Crystal  Symmetry  Functional  Calculated band gap [eV]
rhombohedral Zr2ZnGa3  #166  HSE06  0.00